Calculated properties

## the reaction MoO2Br2* → MoO2Br* + Br* on Mo(110) precovered with 6.2 O per nm², 1.12 nm² cell
RPBE//rev-vdW-DF2 results
remark: the layer rearranges into a higher form than its reference, and a lower one may exist
transition-state energy referenced to the vapor-phase reactant: -1.50 eV
change in transition-state energy from the clean surface, with both energies relative to the gas: 1.56 eV